Simulation summary

polar Pca2₁ ZrO2 containing Gd on 6.25% of cation sites together with compensating O-site vacancies on 1.56% of O sites ((111)-oriented film, ε = +1% (biaxial), one Zr30Gd2O63 special quasirandom structure, monodomain, x1 along the long cell axis, x3 along P referenced to fluorite) was studied in LDA (remark: not checked against measurements), where its piezoelectric constant d33,f of a clamped film (along its normal) equals 2.51 pm/V. polar orthorhombic (Pca21) ZrO2 with Ca on 3.12% of the cation sites and compensating vacancies on 1.56% of the O sites ((001) film at 0% biaxial strain, one quasi-random Zr31CaO63 cell, single domain, axis 1 the long one and 3 along the polarization as counted from fluorite) was studied in PBEsol (remark: not checked against measurements), where its piezoelectric constant d33,f of a clamped film (along its normal) equals -3.84 pm/V. Sn-doped polar orthorhombic HfO2 (Pca2₁) with Sn on 6.25% of cation sites ((001)-oriented film, ε = -2% (biaxial), one Hf30Sn2O64 special quasirandom structure, monodomain, x1 along the long cell axis, x3 along P referenced to fluorite) was studied in LDA (remark: not checked against measurements), where its piezoelectric constant d33,f of a clamped film (along its normal) equals -2.30 pm/V. Within r2SCAN+rVV10, wurtzite-type GaN with magnesium substituted on 8.33% and zirconium on 8.33% of the cation sites ((0001) film, equibiaxial strain 0%, one SQS realization (Ga40Mg4Zr4N48), single polarization domain) (remark: this method missed its lab check) is found to have a piezoelectric constant d33,f of a clamped film (along its normal) of 3.89 pm/V.